Calculated properties

bare Ir(111), reacted InMe3 (split into CH3In (on Ir) and 2 × CH3 (on Ir)), coverage 0.98 per nm² by r²SCAN on r²SCAN+rVV10 geometries (remark: other products may be lower) => work function after adsorption 4.61 eV
pristine (010) facet of Pnma NiSi (smallest lattice constant b), reacted NO (split into N (on Ni and Si) and O (on Si)), surface coverage 0.89 nm⁻² by r²SCAN on r²SCAN+rVV10 geometries (remark: the thin slab distorts; the surface is metastable, as it has a lower form; other products may be lower) => work function after adsorption 4.99 eV